First-principles data

When alpha-Sr2GeN2 is calculated with r2SCAN (remark: without LO-TO splitting), the highest zone-center phonon frequency is 657 cm⁻¹.

When ordered Hf0.5Ti0.5F3 (R-3m, rhombohedral) is calculated with r²SCAN+U, the volume is 17.6 Å³ per atom.

We ran r²SCAN+rVV10 on Y2CBr2 (R-3m, rhombohedral) and found that its mean phonon frequency (Y) is 164 cm-1, its mean phonon frequency (C) is 409 cm-1 and its mean phonon frequency (Br) is 122 cm-1.

When ordered Sn0.75Ge0.25O2 (Immm, orthorhombic) is calculated with r²SCAN+SOC, the undoped Seebeck coefficient with scattering by density of states (900 K) is -1006 μV/K.

We ran r2SCAN on neodymium gallium borate (R32, rhombohedral) (remark: signs depend on the cell's orientation) and found that its piezoelectric strain coefficient (d11) is 9.0 pC/N and its piezoelectric strain coefficient (d14) is -11.9 pC/N.

When C12H6MnN2O4 (C2/c, monoclinic) is calculated with r²SCAN+rVV10, the vibrational free energy (50 K) is 181 meV/atom, the vibrational free energy (100 K) is 180 meV/atom, the vibrational free energy (200 K) is 174 meV/atom, the vibrational free energy (298 K) is 165 meV/atom, the vibrational free energy (600 K) is 116 meV/atom and the vibrational free energy (1000 K) is 11 meV/atom.

We ran r2SCAN on Al2CrS4 (I-4) (at 300 K) and found that its frequency below which heat is carried in 100 nm grains (50%) is 68 cm-1 and its frequency below which heat is carried in 100 nm grains (90%) is 165 cm-1.

When fluorite-type cobalt disilicide (Fm-3m, cubic) (at T = 300 K) is calculated with r2SCAN, the median free path (heat carriers) is 22 nm, the median speed (heat carriers) is 4.0 km/s and the median lifetime (heat carriers) is 4.9 ps.

We ran r²SCAN+rVV10 on Pt2SnSe6 (C2/m, monoclinic) (at T = 300 K) and found that its cubic forces at classical thermal displacements percent of harmonic is 15, its four phonon percent of heat carrying phonons scattering is 6 and its tunnelling percent of conductivity is 0.00.

We ran r2SCAN on YNbRh2Bi2 (Pmn21) (at 300 K) and found that its lattice thermal conductivity within one 100 nm grain (a) is 3.7 W/(m K), its lattice thermal conductivity within one 100 nm grain (b) is 2.9 W/(m K) and its lattice thermal conductivity within one 100 nm grain (c) is 3.7 W/(m K).

When KCuTe (P6_3/mmc, hexagonal) (at T = 300 K) is calculated with r²SCAN+rVV10, the median speed (heat carriers along the best direction) is 1.8 km/s and the median lifetime (heat carriers along the best direction) is 9.5 ps.

When sulvanite-type Cu3TaS4 (P-43m) is calculated with r2SCAN, the highest phonon frequency is 422 cm-1, the highest longitudinal phonon frequency at gamma is 422 cm-1, the mean phonon frequency is 205 cm-1, the Debye temperature of the mean phonon frequency is 394 K, the widest phonon gap is 143 cm-1 and the zero point energy is 38.2 meV/atom.

When hole carriers in C6H4Cu2N4S2 (P2_1/c, monoclinic) is calculated with HSE06+SOC, the Seebeck coefficient at 300 K (doping 1e+18 per cm³) is 600 μV/K, the Seebeck coefficient at 300 K (doping 1e+19 per cm³) is 403 μV/K, the Seebeck coefficient at 300 K (doping 1e+20 per cm³) is 220 μV/K and the Seebeck coefficient at 300 K (doping 1e+21 per cm³) is 87 μV/K.

When Mg2CdSeS2 (Cmc2_1, orthorhombic) is calculated with r²SCAN+rVV10, the spontaneous polarisation is 53.3 μC/cm², the switching barrier upper bound is 60.6 meV/atom, the polar well depth upper bound is 60.6 meV/atom, the ideal switching field upper bound is 22.8 MV/cm and the non-polar reference's energy above the crystal is 60.6 meV/atom.

We ran HSE06 on pyrochlore Lu2Ge2O7 (Fd-3m) and found that its electronic permittivity is 3.88, its refractive index is 1.97, its birefringence is 0.000, its reflectance below the gap is 0.107 and its electronic polarisability is 13.8 Å³ per formula unit.

When hole carriers in wurtzite-derived beryllium silicon nitride is calculated with r²SCAN+SOC, the Seebeck coefficient at 300 K (doping 1e+18 per cm³) is 633 μV/K, the Seebeck coefficient at 300 K (doping 1e+19 per cm³) is 437 μV/K, the Seebeck coefficient at 300 K (doping 1e+20 per cm³) is 254 μV/K and the Seebeck coefficient at 300 K (doping 1e+21 per cm³) is 109 μV/K.